DFT-r2SCAN gives Ti2NbZn [P4/mmm, tetragonal] a mean Bader basin volume (Ti) of 12.8 Å³, a mean Bader basin volume (Nb) of 21.9 Å³ and a mean Bader basin volume (Zn) of 19.6 Å³.
r2SCAN+rVV10 predicts that Ag2NpI8 [C2/m, monoclinic] has a mean Bader basin volume (Ag) of 22.1 Å³, a mean Bader basin volume (Np) of 21.0 Å³ and a mean Bader basin volume (I) of 46.7 Å³.